First-principles data

We ran r2SCAN+rVV10 on a self-trapped hole (STH) in orthorhombic lithium indium diselenide (remark: no self-trapped carrier was found) and found that its polaron binding energy is 0.00 eV.

When an excess electron self-trapped as a small polaron in LaSb3Te6 (space group No. 11) is calculated with r2SCAN+rVV10 (remark: no self-trapped carrier was found), the polaron binding energy is 0.00 eV.

When a self-trapped hole (STH) in ordered Mg0.5Zn0.5Se (space group No. 8) is calculated with r2SCAN+rVV10 (remark: no self-trapped carrier was found), the polaron binding energy is 0.00 eV.

When a self-trapped hole (STH) in ordered Ba0.5Ca0.5Te2 (space group No. 125) is calculated with r2SCAN+rVV10 (remark: no self-trapped carrier was found), the polaron binding energy is 0.00 eV.

When an excess electron self-trapped as a small polaron in CaTe3O8 (space group No. 15) is calculated with r²SCAN, the polaron binding energy is 0.63 eV, the level position below the CBM is 1.80 eV, the lattice distortion energy is 1.17 eV and the hopping energy barrier E_hop is 0.38 eV.

When a self-trapped hole in KCu2NbSe4 (space group Ama2) is calculated with r2SCAN+rVV10 (remark: no self-trapped carrier was found), the polaron binding energy is 0.00 eV.

When an excess electron self-trapped as a small polaron in spinel Y2MgS4 is calculated with r²SCAN (remark: no self-trapped carrier was found), the polaron binding energy is 0.00 eV.

When a self-trapped electron in CaY2O4 (space group Cmcm) is calculated with r²SCAN (remark: no self-trapped carrier was found), the polaron binding energy is 0.00 eV.